1. CoPd5As [P4/mmm], neutral antisite Pd on the As sublattice (Pd_As), 28 atoms per supercell: PBEsol+DMFT largest long-lived d-shell local moment in the paramagnetic state 1.910 μB, largest instantaneous d-shell moment m_inst 2.011 μB
2. CaMg6VO8 [P4/mmm]: r²SCAN+D3(BJ)-ATM largest local magnetic moment (spin contribution) 2.367 μB
3. Sr2Ca4La(11-20) surface [P3m1], 7.8-Å-thick slab: HSE06 hybrid DFT (remark: doubtful: it includes the strain energy of another functional's geometry) surface energy 0.45 J/m2
4. Zr3W3Al2C4 [P-3m1], Mn substituting for W (6-fold site), 1 in 12: r2SCAN meta-GGA density of states within about 0.4 eV of the Fermi energy 0.346 states/eV per atom, spin polarization near the Fermi level 5.53 %, net spin magnetisation per cell 2.917 μB, largest local magnetic moment (spin contribution) 2.881 μB